Simulation summary

At the PBEsol+D3(BJ) level, InGaTeS (R3m) (remark: doubtful: it includes the strain energy of another functional's geometry) shows an energy of mixing ΔE_mix (reference states: InGaS2 and InGaTe2, both in space group R3m) of 92.16 meV/atom.